- H2CdF4 (C2/m, No. 12), under 7.5 GPa: HSE06 computed smallest direct gap 7.319 eV, hole effective mass mh* harmonically averaged over directions 2.462 m0